Simulation summary

When CV2 (space group P-3m1) (under biaxial strain of +2% in the (11-20) plane, other dimensions fixed) is calculated with DFT-HSE06, the ⟨vF⟩ is 2.671 10⁵ m/s, the strain energy Es is 15.20 meV atom⁻¹ and the mean in-plane stress (negative in compression) is 10.90 GPa.
When C12H4N2O2 (space group P-1) is calculated with rVV10, the enthalpy of formation is 0.0 eV per atom.
When AgCoSb6 (space group R-3) is calculated with PET-OMat-S (machine-learned potential), the enthalpy of formation is 0.1 eV per atom.
When NiAs-type barium monoxide (under biaxial strain of -3% in the (10-10) plane, other dimensions fixed) is calculated with rigid-ion Morse (force field), the strain energy Es is 17.35 meV atom⁻¹ and the mean in-plane stress (negative in compression) is -4.737 GPa.